First-principles data

Q: What does r²SCAN give for Ag3BO3-II (R-3c)?
A: The mass density is 6.25 g/cm3, the formation energy ΔE_cp relative to the most competing phases is 38 meV/atom and the cohesion energy is 4.32 eV/atom.

Q: What does r²SCAN give for CaAl2Si2O8 (P21)?
A: The mass density is 2.78 g/cm3, the formation energy ΔE_cp relative to the most competing phases is 59 meV/atom and the cohesion energy is 6.37 eV/atom.
Experiment gives CaAl2Si2O8 (P21) a density of 2.7 g/cm³ (svyatoslavite, monoclinic).

Task: estimate the r2SCAN+rVV10 result for hexagonal LaBi6Se9Br3 (P-6) (without spin polarization).
Answer: mass density 7.18 g/cm3 and cohesion energy 3.29 eV/atom

Q: What does PBE give for rhombohedral sodium borohydride (R-3m)?
A: The mass density is 1.12 g/cm3 and the cohesion energy is 3.06 eV/atom.
Experiment gives NaBH4 (Fm-3m) a density of 1.08 g/cm³.

Q: What does r²SCAN give for orthorhombic LuMgPt (Pnma)?
A: The mass density is 10.79 g/cm3, the formation energy ΔE_cp relative to the most competing phases is -89 meV/atom, the cohesion energy is 4.93 eV/atom and the N(E_F) is 0.40 per eV per atom.

Task: estimate the r²SCAN result for cubic Ti2CoH6 (Fm-3m).
Answer: mass density 4.51 g/cm3, formation energy ΔE_cp relative to the most competing phases 111 meV/atom, cohesion energy 3.38 eV/atom and N(E_F) 0.45 per eV per atom

Task: estimate the r2SCAN+rVV10 result for hexagonal ThIrC6 (P6/mmm).
Answer: mass density 8.60 g/cm3, formation energy ΔE_cp relative to the most competing phases 78 meV/atom, cohesion energy 7.72 eV/atom and N(E_F) 0.35 per eV per atom

Q: What does r²SCAN give for cubic MnBe (Pm-3m)?
A: The mass density is 5.24 g/cm3, the formation energy ΔE_cp relative to the most competing phases is 39 meV/atom, the cohesion energy is 3.65 eV/atom and the N(E_F) is 0.31 per eV per atom.

Task: estimate the r²SCAN result for hexagonal GdCoIr2B2 (P6/mmm).
Answer: mass density 13.74 g/cm3, formation energy ΔE_cp relative to the most competing phases 40 meV/atom, cohesion energy 6.54 eV/atom and N(E_F) 0.23 per eV per atom

Q: What does r2SCAN+rVV10 give for trigonal Cs3KHgSe3 (P31c)?
A: The mass density is 4.69 g/cm3 and the cohesion energy is 2.63 eV/atom.

Task: estimate the r²SCAN result for monoclinic Cs3(N3)Te (Cm).
Answer: mass density 3.41 g/cm3 and cohesion energy 3.28 eV/atom

Task: estimate the r2SCAN+rVV10 result for CsBSe3 (Cc).
Answer: mass density 4.44 g/cm3, formation energy ΔE_cp relative to the most competing phases 6 meV/atom and cohesion energy 3.74 eV/atom

Task: estimate the r2SCAN+rVV10 result for orthorhombic lead bromide iodide (Pnma).
Answer: mass density 7.00 g/cm3, formation energy ΔE_cp relative to the most competing phases 6 meV/atom and cohesion energy 2.90 eV/atom

Task: estimate the r2SCAN+U result for tetragonal CaFeO2 (I41/amd).
Answer: mass density 4.42 g/cm3 and formation energy ΔE_cp relative to the most competing phases 25 meV/atom

Q: What does r²SCAN give for tetragonal potassium chromite (I-42d)?
A: The mass density is 3.40 g/cm3, the cohesion energy is 4.43 eV/atom and the N(E_F) is 0.09 per eV per atom.

Task: estimate the r²SCAN result for orthorhombic Ca3Rh2Be2Si4 (Immm).
Answer: mass density 3.89 g/cm3, formation energy ΔE_cp relative to the most competing phases 55 meV/atom, cohesion energy 4.60 eV/atom and N(E_F) 0.34 per eV per atom

Q: What does rev-vdW-DF2 give for rhombohedral Li2ThSe3 (R3)?
A: The mass density is 5.12 g/cm3 and the formation energy ΔE_cp relative to the most competing phases is 54 meV/atom.

Task: estimate the PBE result for monoclinic Sc2RuSi2 (C2/m).
Answer: mass density 4.75 g/cm3, formation energy ΔE_cp relative to the most competing phases 8 meV/atom, cohesion energy 5.70 eV/atom and N(E_F) 0.65 per eV per atom

Task: estimate the r2SCAN+rVV10 result for rhombohedral AuGeP (R3m).
Answer: mass density 7.76 g/cm3 and cohesion energy 3.90 eV/atom

Task: estimate the r2SCAN+rVV10 result for trigonal ThC9 (P-3m1).
Answer: mass density 5.54 g/cm3, formation energy ΔE_cp relative to the most competing phases 96 meV/atom, cohesion energy 7.61 eV/atom and N(E_F) 0.19 per eV per atom

Task: estimate the PBE result for rhombohedral TiFeCo3Al3 (R3m).
Answer: mass density 6.28 g/cm3, formation energy ΔE_cp relative to the most competing phases 15 meV/atom, cohesion energy 5.01 eV/atom and N(E_F) 0.29 per eV per atom

Q: What does PBE give for trigonal Cu2MgS2 (P-3m1)?
A: The mass density is 4.53 g/cm3, the formation energy ΔE_cp relative to the most competing phases is 63 meV/atom and the cohesion energy is 3.54 eV/atom.

Q: What does r2SCAN+D4 give for Sb4H3Cl9 (Pm)?
A: The mass density is 3.03 g/cm3 and the formation energy ΔE_cp relative to the most competing phases is 84 meV/atom.

Q: What does r2SCAN+rVV10 give for monoclinic CsPSO6 (P21/m)?
A: The mass density is 3.77 g/cm3 and the cohesion energy is 4.64 eV/atom.